Computed values

crystal	space group	system	method	volume per atom [Å3/atom]
CuAlTe2	Amm2	-	PBE+D3(BJ)	24.0
ZrTiSi4	F222, no. 22	-0.8% uniaxial strain along [010]	DFT-PBE	15.4
Ru3Ni	Pmmm, no. 47	-	DFT-PBEsol	12.7
LiLaPbP2	Pmmm, no. 47	-	PET-OMat-S (machine-learned potential)	22.2